Within PBE0-D3(BJ), the gas-phase reaction Si(NHEt)(NMe2)3 → Si(NH2)(NMe2)3 + C2H4 (remark: not checked against measurements) is found to have a ΔH_rxn at 298 K of 83.4 kJ mol⁻¹ and a reaction entropy at 298 K and 1 bar of 173 J/(mol K).
the gas-phase dissociative ionization e⁻ + TiCl3(OPh) → TiCl3 + OPh⁺ + 2 e⁻ was studied in PBE0-D3(BJ)//ωB97X-D3(BJ) (remark: not checked against measurements), where its thermochemical threshold at 0 K equals 11.88 eV.
the decomposition of surface-bound N2H4 to 2 surface-bound NH2 fragments on the Mo(111) facet was studied in rev-vdW-DF2, where its r‡(N–N), breaking bond equals 1.74 Å, its imaginary frequency of the transition state (magnitude, rigid slab) equals 596 cm⁻¹, its net adsorbate charge at the transition state from Bader analysis equals -0.25 e and its ZPE difference between transition state and initial state equals -0.09 eV.
Within HSE, gadolinium substituting for indium (Gd_{In}) in InP (neutral) is found to have an isotropic on-site force constant of Gd of 10.1 eV/Å².
Within HSE, an O vacancy near the interface of SiO2 on Si3N4 (0.2 Å into the amorphous SiO2 from interface 2, at a site bonded to 2 Si) (remark: one site in one model; one charge is only metastable; the defect moves or rebonds away from this site; this method missed its lab check) is found to have a Fermi level above the amorphous Si3N4 VBM at which charge states +1 and 0 have equal formation energy of -0.11 eV, a (+1/0) charge transition level below the CBM of amorphous Si3N4 of 4.55 eV, a Fermi level above the amorphous SiO2 VBM at which charge states +1 and 0 have equal formation energy of 2.22 eV and a (+1/0) charge transition level below the CBM of amorphous SiO2 of 5.25 eV.
the N_O defect in a-In-Ga-Zn-O with a cation ratio of In:Ga:Zn = 5:1:6 (at an O site originally bonded to Ga at 1.82 Å, Zn at 1.85 Å, In at 2.06 Å) was studied in DD-PBE0 (remark: a learned potential made the glass; not checked against measurements, and a related check on crystals missed; a single hole may be bound too weakly; one site in one model), where its defect correlation energy U_eff equals -0.19 eV.
Within r²SCAN, the 24 Ga atoms in amorphous InGaZnO4 (cooled at 3 K/ps) (defect-free, quenched sample 5) (remark: not checked against measurements; a learned potential made the glass) is found to have an initial-state Ga 1s core-level shift (CLS) from the mean binding energy of all Ga sites, averaged over the 19 with 4 O nearest neighbours of 0.02 eV and an initial-state Ga 1s core-level shift (CLS) from the mean binding energy of all Ga sites, averaged over the 4 with 5 O nearest neighbours of -0.10 eV.
Within PBE0-D3(BJ)//ωB97X-D3(BJ), gaseous VOCl⁻ (quartet, anion of: chlorooxovanadium) (remark: the doublet is spin-contaminated, so the true gap may differ much) is found to have a doublet–quartet electronic energy gap (E_D − E_Q) of 0.58 eV.
the aqueous half-reaction [Ru(NH3)2(H2O)4]³⁺ + e⁻ ⇌ [Ru(NH3)2(H2O)4]²⁺ was studied in ωB97M-V/SMD//B3LYP-D4 with no outer waters and a literature proton hydration energy (remark: this method missed its lab check; the method's mean absolute error on like measurements is 0.49 V), where its standard reduction potential E° versus the standard hydrogen electrode equals 0.82 V.
HfCl4 adsorbed on α-cristobalite SiO2(101) with a surface NH2 density of 4.9 nm⁻² (1.63 nm² cell) was studied in transition-state theory on ωB97M-V//r2SCAN+rVV10 (remark: not checked against measurements; the slab has a lower form; the surface is metastable, as it has a lower form), where its Arrhenius E_a for molecular desorption at 250 °C equals 1.73 eV, its common logarithm of k_des in s⁻¹ for the molecularly adsorbed species leaving intact at 150 °C equals -3.0, its common logarithm of k_des in s⁻¹ for the molecularly adsorbed species leaving intact at 250 °C equals 0.9, its common logarithm of k_des in s⁻¹ for the molecularly adsorbed species leaving intact at 350 °C equals 3.6 and its common logarithm of k_des in s⁻¹ for the molecularly adsorbed species leaving intact at 450 °C equals 5.5.
An O vacancy holding one H (charge 0; as H on metal; the missing O was bonded to 4 In; nearest metals In at 1.9 Å, In at 2.3 Å, Zn at 2.6 Å, In at 2.8 Å and In at 2.9 Å) in amorphous In-Ga-Zn-O (In:Ga:Zn = 10:1:1) was studied in LAK on r2SCAN geometries (remark: not checked against measurements; a learned potential made the glass; it may ionize in a larger cell; this form is never the stable one in HSE06), where its rms width of the whole ESR spectrum from In, Ga and H hyperfine coupling equals 326.2 mT, its rms width of the whole ESR spectrum from In, Ga and H hyperfine coupling with the dominant nucleus omitted equals 140.0 mT and its unpaired-spin participation ratio relative to the cell size (about 180 atoms) equals 0.046.
Within rev-vdW-DF2, Cl_S–V_S complex with both defects in the same S plane of free-standing monolayer 2H-MoS2 (remark: not checked against measurements) is found to have a pairing energy (isolated defects minus complex) for neutral defects of 0.52 eV.
The reaction AlMe3 → AlMe2* + Me* (AlMe3 = trimethylaluminium) at a full inhibitor layer of butanethiol (bound by BuSH → C4H9* + S* + ½ H2; 2.7 per nm²), less one molecule per cell, on pristine W(110) (1.48 nm² cell, gas at 10 Pa) was studied in transition-state theory on rev-vdW-DF2//r2SCAN+rVV10 (remark: not checked against measurements; from a constrained structure, not a true saddle; with estimated vibrations), where its decadic logarithm of the reverse reaction rate constant, k in s⁻¹, at 250 °C equals 9.8 and its log10(r_fwd / s⁻¹) per site at 250 °C, reverse reaction neglected equals 4.4.
Within transition-state theory on rev-vdW-DF2//r2SCAN+rVV10, the reaction AlMe2* → AlMe* + Me* (further dissociation; following AlMe3 → AlMe2* + Me*; the grafted Al is bonded to three Ru of the surface) on pristine Ru(0001) surface (1.01 nm² cell) (remark: not checked against measurements; a higher saddle may lie on the way; a ligand had already left the adsorbed group, unlike in the equation; the starting fragment isn't quite the equation's; the surface rearranged as it relaxed) is found to have a common logarithm of the reaction rate constant over the barrier (s⁻¹) at T = 100 °C of -0.3, a common logarithm of the reaction rate constant over the barrier (s⁻¹) at T = 200 °C of 2.1, a common logarithm of the reaction rate constant over the barrier (s⁻¹) at T = 300 °C of 3.7 and a common logarithm of the reaction rate constant over the barrier (s⁻¹) at T = 400 °C of 4.9.
the reaction SiH2CH3* → CH3* + SiH2* on Si-terminated CoSi2(111) was studied in RPBE//rev-vdW-DF2 (remark: not checked against measurements), where its ΔE_r (each adsorbed species calculated separately) equals 0.04 eV.
A Zn atom (bonded to 4 O at 1.95 to 2.06 Å) in amorphous In-Ga-Zn-O (In:Ga:Zn = 4:2:3) (defect-free, quenched sample 5) was studied in LAK on r2SCAN geometries (remark: such values missed their lab check; a learned potential made the glass), where its ⁶⁷Zn quadrupole coupling C_Q (eQV_zz/h) equals -11.7 MHz.
SiMe3(OH) adsorbed on fluorinated monoclinic HfO2(-111), with 18.3 F per nm² (coverage 0.76 per nm², intact) was studied in r2SCAN+rVV10 (remark: the surface is metastable, as it has a lower form; a bond of the surface opens), where its net atoms-in-molecules (Bader) charge on the adsorbate equals 0.11 e and its E_vac(after adsorption) − E_vac(before adsorption) equals -0.73 eV.
The (110) surface of TaC (Fm-3m) (15.8 Å slab, with a stepped cut in a cell of 4.46 × 6.31 Å, for the C atom 1.50 Å below the outermost atom) was studied in r²SCAN (remark: may depend on the slab's thickness; r2SCAN probably overstates the clean faces' magnetism), where its Bader charge equals -1.79 e and its shortest C-Ta interatomic distance equals 2.017 Å.
Within DFT-LDA, GaN (wurtzite), Y content 8.33% of cation sites ((0001) film at +3% biaxial strain, one quasi-random Ga44Y4N48 cell) (remark: the same calculation in HSE06 missed its lab check) is found to have a theoretical bandgap energy (counting any defect levels) of 1.70 eV.
Within r2SCAN+rVV10, the band of the bend of H bonded to Ge and Si (the higher in wavenumber of 2 such; one mode per cell) at the reacting site after the step Cl* + H* → HCl(g) (with both atoms from the first of two neighbouring top atoms that aren't dimerised (SiH-Cl and GeH-H); each site atom also has an outer H) on otherwise H-covered Si(001)-2×1 (2.4 nm² cell) (remark: the product may have lower forms) is found to have a harmonic frequency of 723 cm⁻¹ and a harmonic vibrational frequency upon H-to-D isotopic substitution of 520 cm⁻¹.
Within scalar-relativistic r2SCAN, an isolated system of one neutral neon atom and one neutral barium atom (lowest electronic state found, head-on collision, by centre-of-mass energy) (remark: not checked against measurements; the basis may hold a barely bound electron too tightly) is found to have a minimum internuclear distance at a collision energy of 3000 eV of 0.3398 Å.
An inhibitor layer of 1,2,4-triazole (bound by triazole + NH2* → C2H2N3* + NH3) on a-Si3N4 with an areal density of 4.3 per nm² for NH2 and 4.3 per nm² for NH (1.16 nm² cell) was studied in r2SCAN+rVV10 (remark: this method missed its lab check on layers' densities and losses; one patch of a glass that a learned potential made; the slab has a lower form; this layer may not form), where its maximum coverage before sites run out or added molecules gain over 0.6 eV less than the first equals 3.4 molecules per nm².
Within HSE06+D3(BJ)//r2SCAN+rVV10, a 4-atom iridium nucleus on the clean MgO(100) surface (lowest form found, unreacted with the surface) (remark: the same calculation in r2SCAN+rVV10 missed its lab check) is found to have an island binding energy per atom with respect to well-separated adatoms (> 0 if bound) of 1.89 eV, a binding energy per atom relative to free atoms (positive = bound) of 3.95 eV and an E_2 + E_2 − E_N (adsorbed clusters, N the total number of atoms) of 3.38 eV.
an isolated pair of neutral Ne and Sn atoms (lowest electronic state found, classical scattering by the repulsive part of the potential, Ne striking Sn at rest, by laboratory energy) was studied in scalar-relativistic r2SCAN (remark: not checked against measurements), where its −(1/N)(dE/dx)_n at E = 117 eV equals 100 eV Å², its −(1/N)(dE/dx)_n at E = 351 eV equals 180 eV Å², its −(1/N)(dE/dx)_n at E = 1170 eV equals 292 eV Å² and its −(1/N)(dE/dx)_n at E = 3510 eV equals 412 eV Å².